First-principles data

amorphous SiO$_2$ with 4.1 OH/nm², (cyclopentadienyl)trimethoxohafnium adsorbed on a full inhibitor layer of acetic acid (bound by AcOH + OH* → C2H3O2* + H2O; 3.4 per nm²), 1.45 nm² supercell, gas pressure 10 Pa by transition-state theory on rev-vdW-DF2//r²SCAN+rVV10 (remark: not checked against measurements; one patch of a glass that a learned potential made; the slab has a lower form; with estimated vibrations) => log10 of the equilibrium fractional coverage by the intact molecule at 250 °C, ignoring reactions -13.5